| Compound | Symmetry | Case | Theory | Result |
|---|---|---|---|---|
| Ti8C | Fm-3m | double counting: fixed, bands: pbesol, kelvin: 600 | PBEsol+DMFT at 600 K with a fixed double counting, paramagnetic | paramagnet's gap by DMFT 0.0 eV; mass enhancement by DMFT 1.20; electronic heat capacity coefficient γ by DMFT, per formula unit 27.0 mJ/(mol K²); paramagnet's largest lasting local moment along one axis by DMFT 0.26 μB; largest instantaneous local moment along one axis by DMFT 1.69 μB |
| triclinic Ni13Pt2 | P-1, triclinic | (2-10) surface plane | r²SCAN | surface energy 1.9 J/m² |
| orthorhombic Mo5Si2 | Pmmm, orthorhombic | - | r²SCAN | magnetic moment 0.0 μB per atom |
| HfTiMn3Si | R3m | - | r²SCAN | magnetic moment 0.2 μB per atom |